compound & space group & case & method & result & measured \\
\hline
Al$_3$ScO$_6$ & No. 146 & -0.5% biaxial strain in the (0001) plane & GGA-PBEsol & energy relative to the unstrained cell 0.847 meV/atom; mean in-plane stress, positive in tension -2.593 GPa & - \\
ordered Zr$_{0.5}$Ti$_{0.5}$O$_2$ & No. 8 & +2.4% biaxial strain in the (010) plane & GGA-PBEsol & lattice constant a 12.99 Å; lattice constant b 3.786 Å; lattice constant c 6.947 Å; density 4.124 g/cm³; mean distance to the nearest neighbour 1.919 Å; shortest distance from Ti to its first shell of neighbours 1.798 Å & unstrained Zr0.5Ti0.5O2 (orthorhombic, Pbcn): density = 5.15 g/cm³ (theoretical density from unit cell) \\
rutile TiO$_2$ & - & +1.5% uniaxial strain along [001] & revPBE & calculated band gap 1.87 eV & unstrained TiO2 (rutile, P42/mnm): band gap = 3.05 eV (approximate) \\
Cr$_4$CN$_3$ & No. 221 & at 7.5 GPa & GGA-PBEsol & volume 8.1 Å³/atom & - \\